Simulation summary

* Pd₅S₈ (space group F4̄3m), (210) face: DFT (r2SCAN) workfunction 5.13 eV
* Er2Au (space group Pnma), (010) surface: DFT (r2SCAN) workfunction 3.41 eV
* Ti₅Te₄ (space group I4/m), (110) face: r2SCAN+rVV10 workfunction 3.82 eV
* CoNiSi (space group Pnma), (101) face: DFT (r2SCAN) workfunction 4.77 eV
* CaLa₈Sc₇O₂₄ (space group P1̄), (201) face: DFT (r2SCAN) workfunction 5.76 eV
* Er2Zr3Sn4 (space group P63/mcm), (30-34) surface: DFT (r2SCAN) workfunction 3.83 eV
* Ta₃Rh (space group Pm3̄n), (211) face: DFT (r2SCAN) workfunction 4.06 eV
* Co₂InSn (space group Fm3̄m), (221) face: DFT (r2SCAN) workfunction 4.38 eV
* Sb₄S₃ (space group R3̄m), (112̄3) face: r2SCAN+D4 workfunction 4.21 eV
* Nb6FeRh (space group Pm-3), (111) surface: r2SCAN+rVV10 workfunction 3.75 eV
* Ti₅Nb₂Mo₅ (space group C2/m), (313̄) face: DFT (r2SCAN) workfunction 4.53 eV
* La₅IrPb₂ (space group Pbam), (100) face: r2SCAN+rVV10 workfunction 2.63 eV
* C15 YFe2 (space group Fd-3m), (111) surface: r2SCAN+rVV10 workfunction 2.93 eV
* Lu₃Tl (space group P6₃/mmc), (303̄1) face: DFT (r2SCAN) workfunction 3.57 eV
* DyNiGa₂ (space group Cmcm), (010) face, no spin: DFT (r2SCAN) workfunction 2.94 eV
* SrPd₂Si₂ (space group I4/mmm), (001) face: DFT (r2SCAN) workfunction 1.62 eV
* Sm₂Rh₃Ge (space group R3̄m), (011̄2) face: DFT (r2SCAN) workfunction 3.56 eV
* W5Si3 (space group I4/mcm), (211) surface: DFT (r2SCAN) workfunction 4.58 eV
* alpha-TiPd, (001) face: DFT (r2SCAN) workfunction 4.41 eV
* YRh₃P₂ (space group C2/m), (113̄) face: DFT (r2SCAN) workfunction 4.29 eV
* NbMoB (space group Cmcm), (150) face: DFT (r2SCAN) workfunction 4.52 eV
* Cu₃Ga (space group P6₃/mmc), (202̄1) face: DFT (r2SCAN) workfunction 4.76 eV
* Pd5AuIn3 (space group P63/mcm), (0001) surface: DFT (r2SCAN) workfunction 4.35 eV
* L1₂-ordered Pt₃Ag, (221) face: r2SCAN+rVV10 workfunction 5.20 eV
* Y₄ZrN₅ (space group I4/m), (310) face: DFT (r2SCAN) workfunction 1.84 eV
* Y₃Co₄ (space group Immm), (001) face: DFT (r2SCAN) workfunction 2.99 eV
* LaAu (space group Pnma), (102) face: DFT (r2SCAN) workfunction 2.91 eV
* Nb5As4 (space group I4/m), (120) surface: DFT (r2SCAN) workfunction 3.96 eV
* CaPtCu (space group Imma), (001) face: DFT (PBEsol) workfunction 3.28 eV
* LiSr₃Pd (space group P1̄), (101̄) face: DFT (r2SCAN) workfunction 2.63 eV
* WRu₂Zn (space group Fm3̄m), (210) face: DFT (r2SCAN) workfunction 4.36 eV
* Ti₅VRh₆ (space group P4/mmm), (101) face: DFT (r2SCAN) workfunction 3.83 eV